DFT results

| crystal | space group | method | (ρλ)_max (worst transport axis) [×10⁻¹⁶ Ω m²] |
|---|---|---|---|
| GeLaPt | I4_1md, No. 109 | DFT (r2SCAN) | 28.9 |
| ScY2Zn3 | P-3m1, No. 164 | DFT (r2SCAN) | 14.0 |
| Ba2MgIn4Al3 | P-4m2 | DFT (r2SCAN) | 91.0 |
| Ti3NbIr | P-1 | DFT (r2SCAN) | 17.2 |
| GaPt2YZn | I-4m2, No. 119 | DFT (r2SCAN) | 16.3 |
| SrRhPtSi2 | I-4m2 | DFT (r2SCAN) | 16.5 |
| AuCaIn3 | P2_1/m, No. 11 | DFT (r2SCAN) | 26.0 |
| BaGe2Ir | Cmcm, No. 63 | DFT (r2SCAN) | 48.0 |
| Ac2Ag2In | Cmmm, No. 65 | DFT (r2SCAN) | 25.0 |
| Ta6Mo2Rh | C2/m | DFT (r2SCAN) | 21.5 |
| Y3SeS2 | Immm | DFT (r2SCAN) | 18.9 |
| IrNi2Te4 | C2/m, No. 12 | DFT (r2SCAN) | 28.3 |
| Ag5La4Rh2 | P2/m, No. 10 | DFT (r2SCAN) | 39.1 |
| As4AuLa2Pd3 | P-4m2, No. 115 | DFT (r2SCAN) | 39.7 |
| C2La2Te | C2/c, No. 15 | DFT (r2SCAN) | 593 |
| Al3C3Hf2W4 | C2/c, No. 15 | DFT (r2SCAN) | 38.2 |